DFT results

HSE06 predicts that a neutral missing Pt atom (v_Pt) (site 5 of 5) in Y2Pt8P (Cm) (33-site supercell, all Δμ = 0 relative to the elemental phases) (remark: doubtful: it includes the strain energy of another functional's geometry) has an E_f of 2.04 eV.
SevenNet-0 (machine-learned potential) predicts that a neutral Ta-on-Mo antisite (Ta_Mo) (next to 3 C and 3 N) in Ta2Mo2CN3 (P3m1) (32-site supercell, all Δμ = 0 relative to the elemental phases) (remark: doubtful: the cells may differ in a second way, such as a distortion that only some of them made, so their differences needn't come from the stated change) has an E_f of -0.94 eV.
MACE-MPA-0 (machine-learned potential) predicts that a neutral Pd-on-Fe antisite (Pd_Fe) in MnFePd3Ni3 (P4mm) (32-site supercell, all Δμ = 0 relative to the elemental phases) has an E_f of 0.51 eV.
r2SCAN predicts that a neutral Sc-on-Zr antisite (Sc_Zr) in Sc2Zr2Ag (I4/mmm) (25-site supercell, all Δμ = 0 relative to the elemental phases) has an E_f of 0.06 eV.
PBEsol gives a neutral missing Sn atom (v_Sn) (site 2 of 6) in Sn6GeSi5 (Pm) (24-site supercell, all Δμ = 0 relative to the elemental phases) an E_f of 1.29 eV.
rVV10 gives a neutral missing Ta atom (v_Ta) (next to 6 Se) in TaWSSe3 (P3m1) (36-site supercell, all Δμ = 0 relative to the elemental phases) an E_f of 3.59 eV.
HSE06 gives the neutral Pd self-interstitial (Pd_i) in Pd3Zn2O8 (C2/m) (26-site supercell, all Δμ = 0 relative to the elemental phases) (remark: doubtful: it includes the strain energy of another functional's geometry) an E_f of 2.89 eV.
r2SCAN+SOC predicts that a neutral C-on-Si antisite (C_Si) (site 1 of 2) in NbTi2Si2C5 (P3m1) (30-site supercell, all Δμ = 0 relative to the elemental phases) has an E_f of 4.53 eV.
MACE-MPA-0 (machine-learned potential) gives a neutral missing Sc atom (v_Sc) (site 2 of 2) in Sc3GaAl2N6 (P-3m1) (48-site supercell, all Δμ = 0 relative to the elemental phases) an E_f of 6.17 eV.
SevenNet-0 (machine-learned potential) predicts that the neutral Sn self-interstitial (Sn_i) in Sn3BiTe4 (R-3m) (32-site supercell, all Δμ = 0 relative to the elemental phases) has an E_f of 1.18 eV.
LDA predicts that a neutral In-on-Pd antisite (In_Pd) in PdIn2 (I4/mcm) (24-atom simulation cell, Pd-rich chemical potentials) (remark: doubtful: it includes the strain energy of another functional's geometry) has an E_f of 1.97 eV.
SCAN+rVV10 gives a neutral missing S atom (v_S) (site 4 of 4) in TaMo2SnS8 (P-6m2) (36-site supercell, all Δμ = 0 relative to the elemental phases) (remark: doubtful: it includes the strain energy of another functional's geometry) an E_f of 2.87 eV.
PBEsol gives a neutral Ir vacancy in IrGe4 (C2/c) (30-atom cell, Ir-rich) an E_f of 2.53 eV.
PBEsol predicts that a neutral missing Ag atom (v_Ag) (next to 8 Ag, 4 Mg and 2 Y) in MgY2Ag5 (I4/mmm) (32-site supercell, all Δμ = 0 relative to the elemental phases) has an E_f of 1.07 eV.
LDA predicts that a neutral missing Al atom (v_Al) in InGaAlAs3 (P3m1) (24-site supercell, all Δμ = 0 relative to the elemental phases) (remark: doubtful) has an E_f of 3.60 eV.
r2SCAN predicts that a neutral Cu-on-Zr antisite (Cu_Zr) in ZrCu4Zn (F-43m) (24-site supercell, all Δμ = 0 relative to the elemental phases) has an E_f of 1.83 eV.
r2SCAN gives a neutral missing Ag atom (v_Ag) in ScAgZn2 (Fm-3m) (32-site supercell, all Δμ = 0 relative to the elemental phases) an E_f of 1.96 eV.
PBEsol predicts that a neutral interstitial Li atom (Li_i) in ordered InP0.875As0.125 (Pmmm) (32-site supercell, all Δμ = 0 relative to the elemental phases) has an E_f of -0.63 eV.
SevenNet-0 (machine-learned potential) gives a neutral missing Te atom (v_Te) (site 1 of 2) in Sc4GaTe2Se (P2/m) (32-site supercell, all Δμ = 0 relative to the elemental phases) an E_f of 3.17 eV.
PET-OMat-S (machine-learned potential) predicts that a neutral missing Zn atom (Va_Zn) in VPd9Zn2 (P4/mmm) (48-site supercell, all Δμ = 0 relative to the elemental phases) has an E_f of 2.40 eV.
r2SCAN gives a neutral H interstitial in Mg8LaZn4 (I4/mmm) (52-atom cell, from the pure elements) an E_f of -0.29 eV.
LDA gives a neutral missing As atom (v_As) in CsAsH (C2/m) (54-site supercell, all Δμ = 0 relative to the elemental phases) an E_f of 2.23 eV.
PBEsol gives a neutral Mg-on-Ti antisite (Mg_Ti) in Mg2Ti3AlS8 (R-3m) (28-site supercell, all Δμ = 0 relative to the elemental phases) an E_f of 0.34 eV.
r2SCAN+D3(BJ) gives a neutral missing Pt atom (v_Pt) in Sc4PtAu3 (Pmmm) (32-site supercell, all Δμ = 0 relative to the elemental phases) an E_f of 2.77 eV.